When Tl₂Sr(SeO₄)₂ in R3̄m, #166 is calculated with DFT (r2SCAN), the Tl 6s orbital occupancy per atom is 1.8, the centre of gravity of the occupied Tl 6s states with respect to the top of the valence band is -1.79 eV, the Tl 6p orbital occupancy per atom is 0.5, the centre of gravity of the occupied Tl 6p states with respect to the top of the valence band is -2.90 eV, the Se 4p orbital occupancy per atom is 1.4 and the centre of gravity of the occupied Se 4p states with respect to the top of the valence band is -5.18 eV. When BaAc₂PtO₅ in P4/mbm, #127 is calculated with DFT (r2SCAN), the nearest-neighbour bond length d(Pt–O) is 2.02 Å, the nearest-neighbour bond length d(Ac–O) is 2.42 Å and the nearest-neighbour bond length d(Ba–O) is 2.99 Å. We ran DFT (r2SCAN) on Na₂LiGaAs₂ in Cmce, #64 and found that its average Bader charge of Na is 0.83 e, its average Bader charge of Li is 0.86 e, its average Bader charge of Ga is 0.53 e and its average Bader charge of As is -1.53 e. We ran DFT (r2SCAN) on LaAu₁₀Al₂ in Fmmm, #69 and found that its real part of the relative permittivity at 633 nm is -15 and its Im(ε) at 633 nm is 18. When Y₃Ir₉Sn₃Si₂ in P6̄2m, #189 is calculated with DFT (r2SCAN), the average Bader charge of Y is 1.81 e, the average Bader charge of Ir is -1.14 e, the average Bader charge of Sn is 0.81 e and the average Bader charge of Si is 1.22 e. When Li3AgPu2S6 in C2/m is calculated with DFT (r2SCAN), the N_v at 300 K is 3.8e+19 cm⁻³, the energy offset ΔE to the next same-spin valence band is 0.30 eV and the energy offset to the valence-band maximum of the other spin channel is 0.37 eV. When NaMo₂O₂Cl₆ in C2/m, #12 is calculated with r2SCAN+U+rVV10, the nearest-neighbour bond length d(Mo–O) is 1.88 Å, the nearest-neighbour bond length d(Mo–Cl) is 2.36 Å and the nearest-neighbour bond length d(Na–Cl) is 3.00 Å. We ran DFT (r2SCAN) on LaAmS₃ in Pnma, #62 and found that its enthalpy of formation is -2.26 eV atom⁻¹. When C₁₂H₂₄Br₂FeN₂₄O₆ in P1̄, #2 is calculated with r2SCAN+rVV10, the hydrostatic pressure coefficient of the energy gap is -80.8 meV/GPa, the computed slope of E_g versus the natural logarithm of volume is 1.55 eV, the computed volume deformation potential of the minimum direct band gap is 1.55 eV and the bulk modulus is 19.1 GPa. When Ag₃Au₅ in Cmmm, #65 is calculated with DFT (r2SCAN), the spectral position of the reflectivity minimum is 460 nm and the reflectance at the dip is 37 %. We ran DFT (r2SCAN) on Hf₃TaN in Pmn2₁, #31 and found that its worst-axis ρ_0λ is 64.4 ×10⁻¹⁶ Ω m². When MnFe3V2(PO4)6 in P1 is calculated with r2SCAN+U, the ratio of bulk modulus to shear modulus is 3.22, the longitudinal sound velocity is 7.89 km/s, the S-wave velocity V_S is 3.70 km/s, the average acoustic velocity is 4.16 km/s, the characteristic Debye temperature Θ is 544 K and the glass limit of κ_lat is 1.6 W/(m·K).